Computed values

## Ru (0001), bare, reaction Hf(NMe2)4 → Hf(NMe2)3* + NMe2* (Hf(NMe2)4 = tetrakis(dimethylamido)hafnium) at a full inhibitor layer of iodoethane (bound by EtI → C2H4* + I* + ½ H2; 2.5 per nm²), less one molecule per cell,, 1.57 nm² surface unit cell
r²SCAN+rVV10 results
remark: not checked against measurements; the inhibitors move aside, over an unknown barrier
transition-state energy referenced to the reactants at infinite separation: -0.71 eV
activation energy E_a referenced to the adsorbed state: 0.57 eV
inhibitor-induced shift in transition-state energy (inhibited minus uninhibited surface, each at its best site): 2.48 eV
reaction energy from the separated reactants to the adsorbed products: -1.20 eV

## SiF2 adsorbed on Si(100)-(2×1), with one OH and one H on each dimer, and every OH on the same side of the row, coverage 0.85 per nm², intact
r²SCAN+rVV10 results
remark: at best metastable, as a reacted form is lower in r2SCAN+rVV10
q_ads (Bader, net): 0.00 e
adsorbate-induced shift of the vacuum level: 0.49 eV